Simulation summary

V$_4$Mo$_3$Ir in P4/mmm, No. 123
functional: PBEsol
R(589 nm): 60.52 %
n(193 nm): 0.858

Mg$_4$CuGa in I422, No. 97, at 8 GPa
functional: mBEEF
R(589 nm): 79.34 %
n(589 nm): 1.890
absorption index k at 589 nm: 5.315
n(193 nm): 0.377
absorption index k at 193 nm: 1.759

Ti$_2$Zr$_2$O in P4/mmm, No. 123, (110) plane strained biaxially by +1.6%, remaining dimensions unchanged
functional: PBEsol
R(589 nm): 61.00 %
n(589 nm): 3.065
absorption index k at 589 nm: 3.862
n(193 nm): 1.019
absorption index k at 193 nm: 1.868

HfZr$_2$GeO$_8$ in I4/mmm, No. 139
functional: GW (G₀W₀@r2SCAN)
R(589 nm): 17.47 %
n(589 nm): 2.435
absorption index k at 589 nm: 0.044
n(193 nm): 2.696
absorption index k at 193 nm: 0.637

AgZn5 in Cmmm
functional: LDA
R(589 nm): 86.54 %
n(589 nm): 1.062
absorption index k at 589 nm: 5.227
n(193 nm): 0.507
absorption index k at 193 nm: 1.667

CdNiOS in P4/nmm, No. 129
functional: MS2
R(589 nm): 35.17 %
n(589 nm): 2.489
absorption index k at 589 nm: 1.785
n(193 nm): 1.906
absorption index k at 193 nm: 1.195

Ir$_3$Ag$_4$Cu in P2/m, No. 10, at the lattice parameters of Co$_3$Ag$_4$Cu
functional: r²SCAN
R(589 nm): 70.01 %
n(589 nm): 2.292
absorption index k at 589 nm: 4.442
n(193 nm): 1.205
absorption index k at 193 nm: 1.637

InNbS$_3$ in P2$_1$/m, No. 11
functional: r2SCAN+D3(BJ)
R(589 nm): 41.32 %
n(589 nm): 3.697
absorption index k at 589 nm: 1.771
n(193 nm): 1.474
absorption index k at 193 nm: 2.317

Au6InSn in Cmmm, +0.75% shear strain between [100] and [010]
functional: PBEsol
R(589 nm): 73.81 %
n(589 nm): 1.873
absorption index k at 589 nm: 4.511
n(193 nm): 1.097
absorption index k at 193 nm: 1.841

TiSe in Pnma
functional: LAK
R(589 nm): 47.20 %
n(589 nm): 2.931
absorption index k at 589 nm: 2.599
n(193 nm): 2.169
absorption index k at 193 nm: 2.080

GeCl$_3$ in R$\bar{3}$, No. 148, at 2 GPa
functional: PBEsol0
remark: doubtful: the result may owe much to the strain of another method's geometry
R(589 nm): 8.514 %
n(589 nm): 1.824
n(193 nm): 2.053
absorption index k at 193 nm: 0.330

Ti$_2$Co$_6$B in Fm$\bar{3}$m, No. 225
functional: PBEsol
R(589 nm): 66.30 %
n(589 nm): 5.301
absorption index k at 589 nm: 4.818
n(193 nm): 1.300
absorption index k at 193 nm: 2.262